Relaxed structures from a DFT study of Ni substituting for Rh at the Σ5 (310)[001] symmetric tilt grain boundary in CsCl-type RhAl

They can include metastable forms and reference structures, such as a clean host or a free molecule. Learned potentials proposed many of the starting structures, and made any amorphous part.

A slab (Al78NiRh77), relaxed in r2SCAN with the first 24 atoms held:
156
Lattice="8.9356 0 0 0 9.419 0 0 0 38.47" pbc="T T F"
Al 1.491 3.22 15.878
Al 4.47 3.22 15.878
Al 7.448 3.22 15.878
Rh 0.002 1.298 16.538
Rh 2.98 1.298 16.538
Rh 5.959 1.298 16.538
Al 1.491 6.065 16.52
Al 4.47 6.065 16.52
Al 7.448 6.065 16.52
Rh 0.002 4.334 17.822
Rh 2.98 4.334 17.822
Rh 5.959 4.334 17.822
Al 1.491 8.882 17.813
Al 4.47 8.882 17.813
Al 7.448 8.882 17.813
Rh 0.002 1.294 19.109
Rh 2.98 1.294 19.109
Rh 5.959 1.294 19.109
Al 1.491 6.041 19.126
Al 4.47 6.041 19.126
Al 7.448 6.041 19.126
Al 1.491 3.213 19.758
Al 4.47 3.213 19.758
Al 7.448 3.213 19.758
Al 1.492 3.184 6.508
Al 4.47 3.184 6.508
Al 7.449 3.184 6.508
Rh 0.002 1.374 7.343
Rh 2.981 1.374 7.343
Rh 5.959 1.374 7.343
Al 1.491 8.889 8.114
Al 4.47 8.889 8.114
Al 7.448 8.889 8.114
Rh 0.003 4.237 8.2
Rh 2.981 4.237 8.2
Rh 5.96 4.237 8.2
Al 1.491 2.373 9.122
Al 4.47 2.373 9.122
Al 7.448 2.373 9.122
Rh 0.001 7.11 9.135
Rh 2.979 7.11 9.135
Rh 5.958 7.11 9.135
Al 1.491 5.227 9.983
Al 4.47 5.227 9.983
Al 7.448 5.227 9.983
Rh 0.002 0.483 10.09
Rh 2.98 0.483 10.09
Rh 5.959 0.483 10.09
Al 1.491 7.981 10.947
Al 4.469 7.981 10.947
Al 7.448 7.981 10.947
Rh 0.002 3.31 11.011
Rh 2.981 3.31 11.011
Rh 5.959 3.31 11.011
Al 1.491 1.412 11.94
Al 4.469 1.412 11.94
Al 7.448 1.412 11.94
Rh 0.002 6.096 11.978
Rh 2.98 6.096 11.978
Rh 5.959 6.096 11.978
Al 1.491 4.203 12.873
Al 4.47 4.203 12.873
Al 7.448 4.203 12.873
Rh 0.002 8.922 12.862
Rh 2.98 8.922 12.862
Rh 5.958 8.922 12.862
Rh 0.001 2.344 13.82
Rh 2.98 2.344 13.82
Rh 5.958 2.344 13.82
Al 1.491 7.048 13.834
Al 4.469 7.048 13.834
Al 7.448 7.048 13.834
Al 1.491 0.436 14.751
Al 4.469 0.436 14.751
Al 7.448 0.436 14.751
Rh 0.002 5.09 14.783
Rh 2.98 5.09 14.783
Rh 5.959 5.09 14.783
Rh 0.002 7.951 15.737
Rh 2.981 7.951 15.737
Rh 5.959 7.951 15.737
Rh 0.001 7.935 19.903
Rh 2.979 7.935 19.902
Rh 5.958 7.935 19.902
Al 1.491 0.422 20.874
Al 4.469 0.422 20.873
Al 7.448 0.422 20.873
Rh 0.002 5.079 20.887
Rh 2.98 5.079 20.887
Rh 5.959 5.079 20.887
Rh 0.002 2.323 21.837
Rh 2.98 2.323 21.838
Rh 5.959 2.323 21.839
Al 1.491 7.029 21.794
Al 4.47 7.029 21.793
Al 7.448 7.029 21.795
Al 1.491 4.174 22.772
Al 4.47 4.175 22.772
Al 7.448 4.174 22.772
Rh 0.002 8.911 22.783
Rh 2.98 8.91 22.779
Rh 5.959 8.91 22.779
Al 1.491 1.391 23.692
Al 4.47 1.391 23.691
Al 7.448 1.391 23.692
Rh 0.002 6.085 23.698
Rh 2.981 6.086 23.697
Rh 5.959 6.086 23.697
Al 1.492 7.978 24.649
Al 4.47 7.979 24.647
Al 7.448 7.978 24.648
Rh 0.002 3.261 24.664
Rh 2.981 3.262 24.665
Rh 5.959 3.262 24.665
Rh 0.002 0.46 25.604
Rh 2.981 0.46 25.596
Rh 5.959 0.46 25.596
Al 1.493 5.154 25.593
Al 4.47 5.153 25.597
Al 7.447 5.154 25.593
Rh 0.002 7.05 26.515
Rh 2.984 7.05 26.516
Rh 5.956 7.051 26.516
Al 1.491 2.329 26.58
Al 4.47 2.328 26.581
Al 7.449 2.329 26.58
Rh 0.002 4.22 27.461
Rh 2.979 4.205 27.454
Rh 5.961 4.205 27.454
Al 1.496 8.971 27.482
Al 4.47 8.973 27.486
Al 7.444 8.971 27.482
Al 1.496 6.105 28.397
Al 4.47 6.098 28.416
Al 7.443 6.105 28.398
Rh 0.002 1.454 28.526
Rh 2.982 1.45 28.521
Rh 5.96 1.45 28.521
Rh 0.003 7.99 29.267
Rh 2.979 8.009 29.274
Rh 5.961 8.009 29.274
Al 1.468 3.348 29.472
Al 4.47 3.327 29.493
Al 7.471 3.348 29.472
Ni 0.002 5.249 30.102
Rh 2.945 5.214 30.193
Rh 5.994 5.214 30.194
Al 1.494 0.405 30.346
Al 7.446 0.405 30.346
Al 4.47 0.404 30.358
Al 1.462 6.938 31.192
Al 4.47 6.939 31.22
Al 7.478 6.939 31.192
Rh 0.002 8.749 31.983
Rh 2.971 8.734 31.978
Rh 5.969 8.734 31.978

A slab (Al78NiRh77), relaxed in r2SCAN with the first 24 atoms held:
156
Lattice="8.9356 0 0 0 9.419 0 0 0 38.47" pbc="T T F"
Al 1.491 3.22 15.878
Al 4.47 3.22 15.878
Al 7.448 3.22 15.878
Rh 0.002 1.298 16.538
Rh 2.98 1.298 16.538
Rh 5.959 1.298 16.538
Al 1.491 6.065 16.52
Al 4.47 6.065 16.52
Al 7.448 6.065 16.52
Rh 0.002 4.334 17.822
Rh 2.98 4.334 17.822
Rh 5.959 4.334 17.822
Al 1.491 8.882 17.813
Al 4.47 8.882 17.813
Al 7.448 8.882 17.813
Rh 0.002 1.294 19.109
Rh 2.98 1.294 19.109
Rh 5.959 1.294 19.109
Al 1.491 6.041 19.126
Al 4.47 6.041 19.126
Al 7.448 6.041 19.126
Al 1.491 3.213 19.758
Al 4.47 3.213 19.758
Al 7.448 3.213 19.758
Al 1.472 3.211 6.54
Al 4.47 3.212 6.525
Al 7.469 3.211 6.539
Rh 2.976 1.395 7.348
Rh 5.964 1.395 7.348
Rh 0.002 1.42 7.365
Al 1.492 8.895 8.106
Al 4.47 8.896 8.11
Al 7.447 8.894 8.105
Rh 2.946 4.252 8.204
Rh 5.995 4.252 8.204
Ni 0.002 4.205 8.265
Al 1.502 2.373 9.141
Al 4.47 2.383 9.126
Al 7.437 2.373 9.141
Rh 0.001 7.104 9.125
Rh 2.976 7.111 9.13
Rh 5.961 7.111 9.13
Al 1.474 5.229 9.981
Al 4.47 5.234 9.983
Al 7.465 5.229 9.981
Rh 0.001 0.483 10.082
Rh 2.981 0.484 10.089
Rh 5.957 0.484 10.089
Al 1.49 7.979 10.942
Al 4.469 7.978 10.944
Al 7.448 7.979 10.942
Rh 0.002 3.314 10.993
Rh 2.98 3.316 11.01
Rh 5.96 3.316 11.01
Al 1.492 1.411 11.942
Al 4.469 1.414 11.94
Al 7.447 1.411 11.942
Rh 0.002 6.091 11.976
Rh 2.979 6.096 11.977
Rh 5.96 6.096 11.977
Al 1.491 4.203 12.875
Al 4.469 4.206 12.875
Al 7.448 4.203 12.875
Rh 0.002 8.921 12.858
Rh 2.98 8.922 12.86
Rh 5.959 8.922 12.86
Rh 0.001 2.343 13.818
Rh 2.98 2.344 13.819
Rh 5.958 2.344 13.819
Al 1.492 7.048 13.834
Al 4.469 7.048 13.833
Al 7.447 7.048 13.834
Al 1.491 0.436 14.751
Al 4.469 0.436 14.751
Al 7.448 0.436 14.751
Rh 0.002 5.091 14.782
Rh 2.98 5.09 14.784
Rh 5.959 5.09 14.783
Rh 0.002 7.951 15.735
Rh 2.981 7.951 15.736
Rh 5.959 7.951 15.736
Rh 0.001 7.935 19.903
Rh 2.979 7.934 19.903
Rh 5.958 7.934 19.903
Al 1.491 0.421 20.874
Al 4.469 0.421 20.874
Al 7.448 0.421 20.874
Rh 0.001 5.079 20.887
Rh 2.98 5.079 20.886
Rh 5.958 5.079 20.887
Rh 0.001 2.323 21.838
Rh 2.98 2.323 21.838
Rh 5.958 2.323 21.838
Al 1.491 7.028 21.795
Al 4.469 7.028 21.795
Al 7.448 7.028 21.795
Al 1.491 4.175 22.772
Al 4.47 4.175 22.772
Al 7.448 4.175 22.772
Rh 0.002 8.91 22.781
Rh 2.98 8.91 22.781
Rh 5.959 8.91 22.781
Al 1.491 1.391 23.691
Al 4.469 1.391 23.691
Al 7.448 1.391 23.691
Rh 0.002 6.085 23.698
Rh 2.981 6.085 23.698
Rh 5.959 6.085 23.698
Al 1.491 7.977 24.649
Al 4.47 7.977 24.649
Al 7.448 7.977 24.649
Rh 0.002 3.262 24.662
Rh 2.981 3.262 24.662
Rh 5.959 3.262 24.662
Rh 0.002 0.46 25.596
Rh 2.98 0.46 25.596
Rh 5.959 0.46 25.596
Al 1.491 5.153 25.598
Al 4.47 5.153 25.598
Al 7.448 5.153 25.598
Rh 0.002 7.05 26.519
Rh 2.98 7.05 26.519
Rh 5.959 7.05 26.519
Al 1.491 2.33 26.576
Al 4.47 2.33 26.576
Al 7.448 2.33 26.576
Rh 0.002 4.204 27.452
Rh 2.98 4.204 27.452
Rh 5.959 4.204 27.452
Al 1.491 8.97 27.481
Al 4.47 8.97 27.481
Al 7.448 8.97 27.481
Al 1.491 6.105 28.411
Al 4.469 6.105 28.411
Al 7.448 6.105 28.411
Rh 0.002 1.449 28.513
Rh 2.981 1.449 28.513
Rh 5.959 1.449 28.513
Rh 0.002 8.019 29.275
Rh 2.98 8.019 29.275
Rh 5.959 8.019 29.275
Al 1.491 3.329 29.484
Al 4.47 3.329 29.484
Al 7.448 3.329 29.484
Rh 0.001 5.222 30.193
Rh 2.98 5.222 30.193
Rh 5.958 5.222 30.193
Al 1.491 0.412 30.344
Al 4.47 0.413 30.344
Al 7.448 0.413 30.344
Al 1.491 6.962 31.218
Al 4.469 6.962 31.218
Al 7.448 6.962 31.218
Rh 0.002 8.768 31.983
Rh 2.981 8.768 31.983
Rh 5.959 8.768 31.983

A slab (Al78NiRh77), relaxed in r2SCAN with the first 24 atoms held:
156
Lattice="8.9356 0 0 0 9.419 0 0 0 38.47" pbc="T T F"
Al 1.491 3.22 15.878
Al 4.47 3.22 15.878
Al 7.448 3.22 15.878
Rh 0.002 1.298 16.538
Rh 2.98 1.298 16.538
Rh 5.959 1.298 16.538
Al 1.491 6.065 16.52
Al 4.47 6.065 16.52
Al 7.448 6.065 16.52
Rh 0.002 4.334 17.822
Rh 2.98 4.334 17.822
Rh 5.959 4.334 17.822
Al 1.491 8.882 17.813
Al 4.47 8.882 17.813
Al 7.448 8.882 17.813
Rh 0.002 1.294 19.109
Rh 2.98 1.294 19.109
Rh 5.959 1.294 19.109
Al 1.491 6.041 19.126
Al 4.47 6.041 19.126
Al 7.448 6.041 19.126
Al 1.491 3.213 19.758
Al 4.47 3.213 19.758
Al 7.448 3.213 19.758
Al 1.492 3.184 6.507
Al 4.47 3.184 6.507
Al 7.449 3.184 6.507
Rh 0.002 1.374 7.342
Rh 2.981 1.374 7.342
Rh 5.959 1.374 7.342
Al 1.491 8.889 8.114
Al 4.47 8.889 8.114
Al 7.448 8.889 8.114
Rh 0.003 4.237 8.2
Rh 2.981 4.237 8.2
Rh 5.96 4.237 8.2
Al 1.491 2.373 9.122
Al 4.47 2.373 9.122
Al 7.448 2.373 9.122
Rh 0.001 7.11 9.134
Rh 2.979 7.11 9.134
Rh 5.958 7.11 9.134
Al 1.491 5.227 9.983
Al 4.47 5.227 9.983
Al 7.448 5.227 9.983
Rh 0.002 0.483 10.09
Rh 2.98 0.483 10.09
Rh 5.959 0.483 10.09
Al 1.491 7.981 10.946
Al 4.469 7.981 10.946
Al 7.448 7.981 10.946
Rh 0.002 3.31 11.011
Rh 2.981 3.31 11.011
Rh 5.959 3.31 11.011
Al 1.491 1.412 11.94
Al 4.469 1.412 11.94
Al 7.448 1.412 11.94
Rh 0.002 6.096 11.978
Rh 2.98 6.096 11.978
Rh 5.959 6.096 11.978
Al 1.491 4.203 12.873
Al 4.47 4.203 12.873
Al 7.448 4.203 12.873
Rh 0.002 8.922 12.862
Rh 2.98 8.922 12.862
Rh 5.959 8.922 12.862
Rh 0.001 2.344 13.82
Rh 2.98 2.344 13.82
Rh 5.958 2.344 13.82
Al 1.491 7.047 13.834
Al 4.469 7.047 13.834
Al 7.448 7.047 13.834
Al 1.491 0.436 14.751
Al 4.469 0.436 14.751
Al 7.448 0.436 14.751
Rh 0.002 5.09 14.783
Rh 2.98 5.09 14.783
Rh 5.959 5.09 14.783
Rh 0.002 7.951 15.736
Rh 2.981 7.951 15.736
Rh 5.959 7.951 15.736
Rh 0.001 7.935 19.904
Rh 2.979 7.935 19.903
Rh 5.958 7.935 19.903
Al 1.491 0.422 20.875
Al 4.469 0.422 20.874
Al 7.448 0.422 20.874
Rh 0.001 5.078 20.885
Rh 2.98 5.08 20.888
Rh 5.958 5.08 20.888
Rh 0.001 2.323 21.838
Rh 2.98 2.323 21.838
Rh 5.958 2.323 21.838
Al 1.491 7.029 21.795
Al 4.469 7.029 21.795
Al 7.448 7.029 21.795
Al 1.491 4.176 22.772
Al 4.47 4.176 22.772
Al 7.448 4.176 22.772
Rh 0.002 8.911 22.784
Rh 2.98 8.91 22.781
Rh 5.959 8.91 22.781
Al 1.491 1.391 23.691
Al 4.47 1.39 23.692
Al 7.448 1.391 23.691
Rh 0.002 6.086 23.699
Rh 2.98 6.088 23.701
Rh 5.96 6.088 23.701
Rh 0.002 3.263 24.661
Rh 2.982 3.263 24.662
Rh 5.958 3.263 24.662
Al 1.491 7.979 24.65
Al 4.47 7.979 24.65
Al 7.449 7.979 24.65
Rh 0.002 0.46 25.602
Rh 2.979 0.459 25.598
Rh 5.961 0.459 25.598
Al 1.491 5.155 25.597
Al 4.47 5.155 25.598
Al 7.449 5.155 25.597
Rh 0.002 7.063 26.543
Rh 2.977 7.052 26.523
Rh 5.962 7.052 26.523
Al 1.493 2.332 26.573
Al 4.47 2.331 26.578
Al 7.447 2.332 26.573
Rh 0.002 4.209 27.446
Rh 2.979 4.206 27.451
Rh 5.96 4.206 27.451
Al 1.478 8.966 27.494
Al 4.47 8.972 27.48
Al 7.462 8.966 27.494
Al 1.482 6.118 28.411
Al 4.47 6.104 28.407
Al 7.457 6.117 28.411
Rh 0.003 1.432 28.509
Rh 2.979 1.445 28.513
Rh 5.962 1.445 28.513
Ni 0.002 8.018 29.275
Rh 2.964 8.02 29.267
Rh 5.976 8.02 29.267
Al 1.494 3.334 29.47
Al 4.47 3.33 29.485
Al 7.446 3.333 29.47
Rh 0.002 5.238 30.178
Rh 2.978 5.231 30.188
Rh 5.96 5.231 30.188
Al 1.471 0.397 30.323
Al 4.47 0.414 30.342
Al 7.469 0.397 30.322
Al 1.485 6.963 31.203
Al 4.47 6.961 31.226
Al 7.454 6.963 31.203
Rh 0.002 8.751 31.942
Rh 2.971 8.767 31.965
Rh 5.969 8.767 31.965

A slab (Al78NiRh77), relaxed in r2SCAN with the first 24 atoms held:
156
Lattice="8.9356 0 0 0 9.419 0 0 0 38.47" pbc="T T F"
Al 1.491 3.22 15.878
Al 4.47 3.22 15.878
Al 7.448 3.22 15.878
Rh 0.002 1.298 16.538
Rh 2.98 1.298 16.538
Rh 5.959 1.298 16.538
Al 1.491 6.065 16.52
Al 4.47 6.065 16.52
Al 7.448 6.065 16.52
Rh 0.002 4.334 17.822
Rh 2.98 4.334 17.822
Rh 5.959 4.334 17.822
Al 1.491 8.882 17.813
Al 4.47 8.882 17.813
Al 7.448 8.882 17.813
Rh 0.002 1.294 19.109
Rh 2.98 1.294 19.109
Rh 5.959 1.294 19.109
Al 1.491 6.041 19.126
Al 4.47 6.041 19.126
Al 7.448 6.041 19.126
Al 1.491 3.213 19.758
Al 4.47 3.213 19.758
Al 7.448 3.213 19.758
Al 1.493 3.183 6.51
Al 4.471 3.177 6.515
Al 7.448 3.183 6.51
Rh 2.975 1.369 7.348
Rh 5.966 1.369 7.348
Rh 0.002 1.377 7.359
Al 1.467 8.881 8.117
Al 4.47 8.89 8.121
Al 7.472 8.881 8.116
Rh 2.978 4.239 8.204
Rh 5.963 4.239 8.204
Rh 0.003 4.261 8.199
Al 1.488 2.38 9.125
Al 4.47 2.371 9.124
Al 7.451 2.38 9.125
Rh 2.941 7.113 9.128
Rh 5.997 7.113 9.128
Ni 0.001 7.119 9.194
Al 1.473 5.239 9.98
Al 4.47 5.231 9.976
Al 7.467 5.239 9.98
Rh 0.001 0.452 10.088
Rh 2.974 0.478 10.088
Rh 5.964 0.478 10.088
Al 4.469 7.98 10.938
Rh 0.002 3.312 11.01
Rh 2.979 3.311 11.01
Rh 5.961 3.311 11.009
Al 1.493 7.978 10.956
Al 7.446 7.978 10.956
Al 1.492 1.413 11.941
Al 4.469 1.413 11.937
Al 7.447 1.412 11.941
Rh 0.002 6.105 11.965
Rh 2.979 6.096 11.971
Rh 5.96 6.096 11.971
Al 1.492 4.202 12.873
Al 4.469 4.202 12.871
Al 7.447 4.202 12.873
Rh 0.002 8.921 12.861
Rh 2.982 8.922 12.862
Rh 5.957 8.922 12.862
Rh 0.001 2.342 13.817
Rh 2.98 2.343 13.82
Rh 5.958 2.343 13.82
Al 1.493 7.047 13.836
Al 4.469 7.046 13.832
Al 7.446 7.047 13.836
Al 1.491 0.436 14.752
Al 4.469 0.436 14.753
Al 7.447 0.436 14.752
Rh 0.002 5.09 14.781
Rh 2.98 5.091 14.78
Rh 5.958 5.091 14.779
Rh 0.002 7.951 15.734
Rh 2.981 7.95 15.736
Rh 5.959 7.95 15.736
Rh 0.001 7.934 19.902
Rh 2.98 7.935 19.903
Rh 5.958 7.935 19.903
Al 1.491 0.421 20.874
Al 4.469 0.422 20.874
Al 7.448 0.421 20.874
Rh 0.001 5.079 20.887
Rh 2.98 5.079 20.887
Rh 5.959 5.079 20.887
Rh 0.001 2.323 21.838
Rh 2.98 2.323 21.838
Rh 5.958 2.323 21.838
Al 1.491 7.028 21.795
Al 4.469 7.028 21.795
Al 7.448 7.028 21.795
Al 1.491 4.175 22.772
Al 4.47 4.175 22.772
Al 7.448 4.175 22.772
Rh 0.002 8.91 22.781
Rh 2.98 8.91 22.781
Rh 5.959 8.91 22.781
Al 1.491 1.391 23.691
Al 4.47 1.391 23.691
Al 7.448 1.391 23.691
Rh 0.002 6.086 23.698
Rh 2.981 6.085 23.698
Rh 5.959 6.085 23.698
Al 1.491 7.977 24.649
Al 4.47 7.977 24.649
Al 7.448 7.977 24.649
Rh 0.002 3.262 24.662
Rh 2.981 3.262 24.662
Rh 5.959 3.262 24.662
Rh 0.002 0.46 25.596
Rh 2.98 0.46 25.596
Rh 5.959 0.46 25.596
Al 1.491 5.153 25.599
Al 4.47 5.153 25.599
Al 7.448 5.153 25.599
Rh 0.002 7.05 26.519
Rh 2.98 7.05 26.519
Rh 5.959 7.05 26.519
Al 1.491 2.33 26.577
Al 4.47 2.331 26.577
Al 7.448 2.331 26.577
Rh 0.002 4.205 27.452
Rh 2.98 4.205 27.452
Rh 5.959 4.205 27.452
Al 1.491 8.97 27.482
Al 4.47 8.97 27.482
Al 7.448 8.97 27.482
Al 1.491 6.105 28.412
Al 4.469 6.105 28.412
Al 7.448 6.105 28.412
Rh 0.002 1.449 28.513
Rh 2.981 1.449 28.513
Rh 5.96 1.449 28.513
Rh 0.002 8.019 29.275
Rh 2.981 8.019 29.275
Rh 5.959 8.019 29.275
Al 1.491 3.329 29.484
Al 4.47 3.329 29.485
Al 7.448 3.329 29.484
Rh 0.001 5.223 30.194
Rh 2.98 5.223 30.194
Rh 5.958 5.223 30.194
Al 1.491 0.413 30.344
Al 4.47 0.413 30.344
Al 7.448 0.413 30.344
Al 1.491 6.962 31.218
Al 4.47 6.962 31.218
Al 7.448 6.962 31.218
Rh 0.002 8.768 31.983
Rh 2.981 8.768 31.983
Rh 5.959 8.768 31.983

A slab (Al78NiRh77), relaxed in r2SCAN with the first 24 atoms held:
156
Lattice="8.9356 0 0 0 9.419 0 0 0 38.47" pbc="T T F"
Al 1.491 3.22 15.878
Al 4.47 3.22 15.878
Al 7.448 3.22 15.878
Rh 0.002 1.298 16.538
Rh 2.98 1.298 16.538
Rh 5.959 1.298 16.538
Al 1.491 6.065 16.52
Al 4.47 6.065 16.52
Al 7.448 6.065 16.52
Rh 0.002 4.334 17.822
Rh 2.98 4.334 17.822
Rh 5.959 4.334 17.822
Al 1.491 8.882 17.813
Al 4.47 8.882 17.813
Al 7.448 8.882 17.813
Rh 0.002 1.294 19.109
Rh 2.98 1.294 19.109
Rh 5.959 1.294 19.109
Al 1.491 6.041 19.126
Al 4.47 6.041 19.126
Al 7.448 6.041 19.126
Al 1.491 3.213 19.758
Al 4.47 3.213 19.758
Al 7.448 3.213 19.758
Al 1.462 3.14 6.526
Al 7.479 3.14 6.525
Al 4.47 3.155 6.509
Rh 2.944 1.357 7.343
Rh 5.996 1.358 7.343
Ni 0.003 1.398 7.441
Al 1.467 8.893 8.11
Al 4.47 8.886 8.117
Al 7.473 8.893 8.11
Rh 0.003 4.199 8.203
Rh 2.977 4.219 8.192
Rh 5.965 4.219 8.191
Al 1.503 2.373 9.141
Al 4.47 2.366 9.121
Al 7.437 2.374 9.141
Rh 0.001 7.116 9.138
Rh 2.975 7.113 9.131
Rh 5.962 7.113 9.131
Al 1.494 5.229 9.98
Al 4.47 5.228 9.967
Al 7.446 5.229 9.98
Rh 0.002 0.499 10.068
Rh 2.977 0.481 10.088
Rh 5.961 0.481 10.087
Al 1.488 7.979 10.947
Al 4.469 7.977 10.945
Al 7.45 7.979 10.947
Rh 0.002 3.312 11.011
Rh 2.984 3.312 11.012
Rh 5.956 3.312 11.012
Al 1.492 1.413 11.943
Al 4.469 1.411 11.94
Al 7.447 1.413 11.943
Rh 0.002 6.091 11.979
Rh 2.981 6.095 11.975
Rh 5.957 6.095 11.975
Al 1.492 4.203 12.874
Al 4.469 4.205 12.875
Al 7.447 4.203 12.874
Rh 0.002 8.923 12.858
Rh 2.98 8.922 12.86
Rh 5.959 8.922 12.859
Rh 0.001 2.343 13.819
Rh 2.981 2.343 13.821
Rh 5.958 2.343 13.821
Al 1.491 7.047 13.832
Al 4.469 7.047 13.833
Al 7.448 7.047 13.832
Al 1.491 0.436 14.751
Al 4.469 0.436 14.751
Al 7.448 0.436 14.751
Rh 0.002 5.089 14.785
Rh 2.98 5.091 14.782
Rh 5.959 5.091 14.782
Rh 0.002 7.95 15.736
Rh 2.98 7.95 15.735
Rh 5.96 7.95 15.735
Rh 0.001 7.935 19.903
Rh 2.98 7.934 19.903
Rh 5.958 7.935 19.903
Al 1.491 0.421 20.874
Al 4.469 0.422 20.874
Al 7.448 0.421 20.874
Rh 0.001 5.079 20.887
Rh 2.98 5.079 20.887
Rh 5.959 5.079 20.887
Rh 0.001 2.323 21.838
Rh 2.98 2.323 21.838
Rh 5.958 2.323 21.838
Al 1.491 7.028 21.795
Al 4.469 7.028 21.795
Al 7.448 7.028 21.795
Al 1.491 4.175 22.772
Al 4.47 4.175 22.772
Al 7.448 4.175 22.772
Rh 0.002 8.91 22.781
Rh 2.98 8.91 22.781
Rh 5.959 8.91 22.781
Al 1.491 1.391 23.691
Al 4.47 1.391 23.691
Al 7.448 1.391 23.691
Rh 0.002 6.085 23.698
Rh 2.981 6.085 23.698
Rh 5.959 6.085 23.698
Al 1.491 7.977 24.65
Al 4.47 7.977 24.65
Al 7.448 7.977 24.65
Rh 0.002 3.262 24.662
Rh 2.981 3.262 24.662
Rh 5.959 3.262 24.662
Rh 0.002 0.46 25.596
Rh 2.98 0.46 25.596
Rh 5.959 0.46 25.596
Al 1.491 5.153 25.599
Al 4.47 5.153 25.599
Al 7.448 5.153 25.599
Rh 0.002 7.05 26.519
Rh 2.98 7.05 26.519
Rh 5.959 7.05 26.519
Al 1.491 2.331 26.577
Al 4.47 2.331 26.577
Al 7.448 2.331 26.577
Rh 0.002 4.205 27.452
Rh 2.981 4.205 27.452
Rh 5.959 4.205 27.452
Al 1.491 8.97 27.482
Al 4.47 8.97 27.482
Al 7.448 8.97 27.482
Al 1.491 6.105 28.412
Al 4.47 6.105 28.412
Al 7.448 6.105 28.412
Rh 0.003 1.449 28.513
Rh 2.981 1.449 28.513
Rh 5.96 1.449 28.513
Rh 0.002 8.02 29.275
Rh 2.981 8.02 29.275
Rh 5.959 8.02 29.275
Al 1.491 3.329 29.484
Al 4.47 3.329 29.484
Al 7.448 3.329 29.484
Rh 0.002 5.223 30.194
Rh 2.98 5.223 30.194
Rh 5.958 5.223 30.194
Al 1.492 0.413 30.345
Al 4.47 0.413 30.344
Al 7.449 0.413 30.345
Al 1.491 6.962 31.218
Al 4.47 6.962 31.218
Al 7.448 6.962 31.218
Rh 0.002 8.768 31.983
Rh 2.981 8.768 31.983
Rh 5.959 8.768 31.983
